ωB97X-D3(BJ) gives the gas-phase reaction Hf(CH3O)(MeCp)2(CH3) + SiH3NHSiH3 → Hf(N(SiH3)2)(CH3O)(MeCp)2 + CH4 (second reactant: a molecular model of an imide bridge; surface modeled: silicon nitride) a ZPE contribution to ΔH‡ relative to the separated reactants on the singlet surface of 2.0 kJ mol⁻¹.